| crystal | space group | system | functional | result | lab value |
|---|---|---|---|---|---|
| intermetallic CoAg₂Sn₂ | No. 187 | - | GGA-PBEsol | B_0 112 GPa | - |
| CsCl-type MgRh | Pm-3m | (110) surface, 11.0 Å film | rVV10 | work function Φ 4.53 eV | - |
| tungsten molybdenum nitride (WMoN₂) | No. 194 | Ta substituting for Mo, 1 out of 8 | GGA-PBE | cell parameter a 2.865 Å; c lattice constant 11.52 Å; mean distance between the dopant and its 6 nearest neighbours 2.240 Å; relative change in volume per atom 0.439 % | - |
| NaCu₄S₂O₂ | No. 156 | - | GGA-PBE | volume 14.5 A^3/atom | - |
| Ge₃SSeTe | No. 8 | P substituting for Se, 1 out of 4 | GGA-PBE | cell parameter a 7.346 Å; unit cell dimension b 3.933 Å; c lattice constant 9.764 Å; mean distance between the dopant and its 3 nearest neighbours 2.520 Å; relative change in volume per atom -3.118 % | - |
| Ni2GeSi | Pmc21 | - | GGA-PBEsol | cell parameter a 3.387 Å; unit cell dimension b 5.636 Å; c lattice constant 5.218 Å; density 7.272 g cm⁻³; nearest-neighbor distance averaged over all atoms 2.291 Å; shortest nearest-neighbor distance 2.266 Å | - |
| WZ AlAs | - | (112̄0) slab, 8.0 Å thin film | HSE06 | valence band maximum below the vacuum level 5.98 eV | AlAs (F-43m): ionisation energy 6 eV |
| lithium thallium telluride (Li₃TlTe₃) | No. 221 | - | r²SCAN | heat of formation -0.61 eV per atom | - |